orthorhombic SnGa$_{2}$ZnSr (Imm2) by DFT-HSE06 -> electronic density of states near the Fermi level (within about 0.2 eV) 0.160 states/eV per atom
orthorhombic Ru$_{2}$Cl$_{5}$I (Amm2), neutral Ru vacancy, vs. pure elements, 32 atoms/cell by HSE06+D3(BJ) (remark: doubtful: it includes the strain energy of another functional's geometry) -> formation energy E$_{f}$ 3.59 eV
HfTi2Te6 (P-31m), sheet, 4 layers by DFT (LDA) -> workfunction 5.15 eV
tetragonal ZnSrCl$_{4}$(0 0 1) (I4$_{1}$/a), t$_{film}$ = 7.1 Å by DFT-r2SCAN -> ionisation energy 7.92 eV
orthorhombic Ti$_{7}$HfC$_{2}$N$_{2}$ (Pmm2), neutral Ti vacancy (site 2 of 5), vs. pure elements, 36 atoms/cell by r2SCAN+SOC (remark: doubtful: it includes the strain energy of another functional's geometry) -> formation energy E$_{f}$ 4.05 eV
tetragonal Al$_{4}$Ni$_{5}$Zr(1 1 0) (P4/mmm), t$_{film}$ = 4.1 Å by r2SCAN+rVV10 (remark: doubtful) -> electronic density of states near the Fermi level (within about 0.2 eV) 0.577 states/eV per atom
Sc3Ir2Ni (P4/mmm) by DFT-HSE06 (remark: doubtful: it includes the strain energy of another functional's geometry) -> heat of formation -1.01 eV per atom
Hg2Al7InSb8Te2 (Pm) by DFT-r2SCAN -> computed band gap 1.11 eV
orthorhombic Al$_{2}$TiLa$_{3}$O$_{9}$ (Cmmm), neutral O vacancy (site 3 of 4), vs. pure elements, 30 atoms/cell by DFT-r2SCAN -> formation energy E$_{f}$ 6.53 eV
monoclinic ScSbSe$_{2}$Te (Cm), 2D sheet, 1 layer thick by r2SCAN+D3(BJ) -> heat of formation -0.93 eV per atom
hexagonal Al$_{2}$Ti$_{6}$P (P-62m), neutral P antisite on the Al site, simulation box of 54 atoms by DFT-r2SCAN -> electronic density of states near the Fermi level (within about 0.4 eV) 0.808 states/eV per atom
monoclinic HgAg$_{2}$GeS$_{2}$Te$_{2}$ (C2) by DFT (LDA) (remark: doubtful: it includes the strain energy of another functional's geometry) -> heat of formation -0.16 eV per atom
La3W2N6 (I4/mmm), (101) surface, 7.8 Å film by rev-vdW-DF2 -> workfunction 3.15 eV
monoclinic Ga$_{2}$V$_{2}$Nb (C2/m) by PET-OMat-S (machine-learned potential) -> B$_{0}$ 146 GPa
trigonal Sn$_{3}$Mg$_{6}$Ba$_{2}$ (P31m), Cd replacing Mg (7-fold site), site fraction 1/18 by AM05 -> electronic density of states near the Fermi level (within about 0.4 eV) 0.375 states/eV per atom
trigonal Al$_{2}$ZrHf$_{3}$ (P-3m1) by DFT (LDA) -> heat of formation -0.31 eV per atom
UCoO4 (Imma) by PBEsol+SOC -> largest local spin magnetic moment μ$_{spin}$ 2.426 μB, magnitude of the largest atomic orbital magnetic moment 0.171 μB
cubic InCu$_{2}$ (Fd-3m), Ga replacing In, site fraction 1/8 by DFT-PBEsol (remark: doubtful) -> electronic density of states near the Fermi level (within about 0.4 eV) 0.281 states/eV per atom
triclinic Au$_{2}$GeBi$_{2}$ (P-1) by HSE12s -> computed band gap 0.00 eV
Li2GeS3 (Imm2) by DFT-r2SCAN -> onset of the high-absorption region (α ≥ 10/μm) 3.863 eV, 589 nm reflectivity 16.85 %, optical constant n at 589 nm 2.390, 589 nm extinction coefficient 0.067, optical constant n at 193 nm 2.373, 193 nm extinction coefficient 1.557
Ba4IrCuZn2 (P-6m2) by DFT-PBEsol -> electronic density of states near the Fermi level (within about 0.2 eV) 0.675 states/eV per atom, polycrystalline shear modulus in the Voigt-Reuss-Hill approximation 7.02 GPa, VRH-averaged elastic modulus E 18.80 GPa, elastic constant C$_{11}$ 47.03 GPa, elastic constant C$_{12}$ 27.24 GPa, elastic constant C$_{13}$ 7.03 GPa
NiCu3 (Pmmn), (001) surface, 8.6 Å film by DFT-r2SCAN -> workfunction 4.88 eV
rhombohedral AgAuMgSr(11-20) (R3m), t$_{film}$ = 11.7 Å by DFT-HSE06 -> computed band gap 0.00 eV
La4SbAs2Te (P2/m) by SCAN+rVV10 -> electronic density of states near the Fermi level (within about 0.4 eV) 0.303 states/eV per atom
orthorhombic AlGaNAs(1 1 0) (Pmn2$_{1}$), t$_{film}$ = 12.6 Å by DFT (LDA) (remark: doubtful: it includes the strain energy of another functional's geometry) -> E$_{surf}$ 1.15 J/m^2
tetragonal Sn$_{6}$Co$_{4}$Y(0 0 1) (I-42m), t$_{film}$ = 13.9 Å by OFR2 (remark: doubtful: it includes the strain energy of another functional's geometry) -> E$_{surf}$ 1.09 J/m^2
CrPO5, N substituting for P in a sheet, 1 in 4 by r2SCAN+rVV10 -> electron affinity 5.69 eV
tetragonal GaZnAg$_{6}$ (P4/mmm), neutral H interstitial, vs. pure elements, 32 atoms/cell by DFT-HSE06 (remark: doubtful: it includes the strain energy of another functional's geometry) -> formation energy E$_{f}$ 0.87 eV
tetragonal FeMnCr$_{6}$ (P4/mmm), Pt replacing Fe, site fraction 1/4 by DFT-r2SCAN (remark: doubtful: the cells may be in different spin or electronic states, so their differences needn't come from the stated change) -> substitution energy -2.10 eV
orthorhombic CoFe$_{3}$Mn(1 0 0) (Imm2), t$_{film}$ = 6.0 Å by DFT-PBEsol (remark: doubtful) -> electronic density of states near the Fermi level (within about 0.2 eV) 1.399 states/eV per atom, DOS spin polarization near E$_{F}$ -13.03 %, largest local spin magnetic moment μ$_{spin}$ 3.189 μB
cubic PdBaGe(0 0 1) (P2$_{1}$3), t$_{film}$ = 13.5 Å by DFT-PBEsol -> workfunction 3.13 eV
monoclinic YSeF (P2$_{1}$/m) by DFT-HSE06 -> computed maximum bandgap in the neighbourhood of the Fermi energy 3.054 eV, computed gap between the highest occupied and lowest unoccupied levels 3.054 eV